Simulation summary

Formula, Space group, Case, Theory, "Calculated lowest direct QP bandgap (G0W0, before subtracting the exciton binding energy) [eV]"
cubic MgCaCs₂Cl₆, "Fm3̄m, No. 225", gap: G0W0, G₀W₀@r2SCAN, 8.59